Crystal & Space group & Functional & Remark & Electron band mass [m_0] \\
\hline
BiGaO3 & Cm & r2SCAN+D3(BJ)-ATM & - & 0.38 \\
LiGaSbH & P3m1 & r2SCAN meta-GGA & - & 0.27 \\
Ca2SiGeO6 & Pmc21 & DFT-LDA & - & 0.45 \\
Zn3HgTe3S & Cm, no. 8 & WC & - & 0.08 \\
SnPdSeS2 & C2/m, no. 12 & SCAN+rVV10 & - & 0.35 \\
SnSi3O8 & Immm, no. 71 & DFT (PBEsol) & - & 0.34 \\
TlPtTiLi & F-43m, no. 216 & HSE06 hybrid DFT & - & 2.06 \\
TlK2CsCl4 & P2/m, no. 10 & OFR2 & - & 0.70 \\
B5N2PAs2 & Cm, no. 8 & HISS+SOC & - & 0.45 \\
Ba3Lu2S6 & I4/mmm & r2SCAN meta-GGA & - & 0.91 \\
W2InAlO8 & P-3m1, no. 164 & DFT (PBEsol) & doubtful & 2.34 \\
InAgCa2S4 & Cm, no. 8 & DFT (PBEsol) & - & 0.22 \\
AlZnPSe & R3m, no. 160 & r2SCAN meta-GGA & - & 0.36 \\
Na2Rb2SeTe & P4mm, no. 99 & DFT (PBEsol) & - & 0.22 \\
ZnSr2O2Br2 & C2/m, no. 12 & HSE06 hybrid DFT & - & 0.36 \\
SnAg2MgS4 & P-42m, no. 111 & r2SCAN+D3(BJ)-ATM & - & 0.20 \\
Bi2S2Se & R3m, no. 160 & v2-sregTM & - & 0.21 \\
AgRb4H5 & R-3m, no. 166 & r2SCAN+D3(BJ)-ATM & - & 0.52 \\
AlSr2O3H & I4mm, no. 107 & WC & - & 1.52 \\
K3Tl2InO6 & C2/m & r2SCAN+D3(BJ)-ATM & - & 0.33 \\
Sr2SF2 & P-3m1, no. 164 & WC & - & 0.45 \\
CaPtBr6 & R-3 & r2SCAN meta-GGA & - & 2.12 \\
CeNI & P4/nmm, no. 129 & DFT (PBEsol) & doubtful & 5.90 \\
zirconium germanate (ZrGeO4) & Cmmm, no. 65 & N12 & - & 0.41 \\
CsLiGeF6 & P312 & AK13 & - & 2.04 \\
GaAgSTe & Cc, no. 9 & r2SCAN+D3(BJ)+SOC & - & 0.13 \\
Zn4Mg2SSe2Te3 & Pm, no. 6 & r2SCAN meta-GGA & - & 0.17 \\
Mg2PAt & I-42d & DFT (PBEsol) & - & 0.14 \\
CaSiTeO6 & P-6c2, no. 188 & r2SCAN meta-GGA & - & 0.58 \\
SiTeS & I212121 & GLLB-SC & - & 0.55 \\
Sn2Zn2Se3Te & Cm, no. 8 & vdW-DF2 & - & 0.32 \\
Al3BAs2P2 & Fmm2, no. 42 & r2SCAN meta-GGA & - & 0.34 \\